{"formula": "hexagonal ZnTe", "sg": "P63mc", "xc": "PBEsol", "remark": "doubtful", "static relative permittivity": 11, "expt.": "ZnTe (F-43m): static permittivity 10.1 (300 K)"}
{"formula": "BaTiO3", "sg": "Pm-3m", "case": "using the SrTiO3 cell parameters", "xc": "PBEsol", "remark": "doubtful", "static relative permittivity": 276, "expt.": "unstrained BaTiO3 (cubic, Pm-3m): static permittivity 1610 (448 K, at 1 MHz)"}
{"formula": "α-cristobalite SiO2", "xc": "r2SCAN", "static relative permittivity": 4, "expt.": "static permittivity 3.81 (cristobalite, ceramic, microwave frequency)"}
{"formula": "NaKCl2", "sg": "R-3m", "xc": "PBE", "static relative permittivity": 6}
{"formula": "RbBF4", "sg": "Cmcm", "xc": "r2SCAN", "static relative permittivity": 4}
{"formula": "LiHF2", "sg": "R-3m", "xc": "PBEsol", "static relative permittivity": 7}
{"formula": "MgZnO2", "sg": "P3m1", "case": "biaxially strained by +1% in the (0001) plane", "xc": "PBE", "static relative permittivity": 8}
{"formula": "Cs2SiF6", "sg": "Fm-3m", "case": "using the Tl2SiF6 cell parameters", "xc": "r2SCAN", "static relative permittivity": 4}